Formula  Space group  Case  Functional  Result
MgHfRe2Fe2  Pm  neutral Fe vacancy (site 1 of 3), 36-atom cell  PBEsol  near-Fermi-level density of states (DOS, window half-width ≈ 0.4 eV) 0.910 states/eV per atom; spin polarization near EF -3.91 %; total magnetization of the cell 9.6 Bohr magnetons; maximum atom-resolved spin moment 1.245 Bohr magnetons
orthorhombic PtNiSi2  Pmn21  Pd on the Ni site, 1 in 8  PBE  near-Fermi-level density of states (DOS, window half-width ≈ 0.4 eV) 0.298 states/eV per atom
Zr2CN  C2/m  -  LDA  near-Fermi-level density of states (DOS, window half-width ≈ 0.4 eV) 0.288 states/eV per atom
tetragonal LaAgAl3  I4mm  -  PBE+D3(BJ)  near-Fermi-level density of states (DOS, window half-width ≈ 0.4 eV) 0.312 states/eV per atom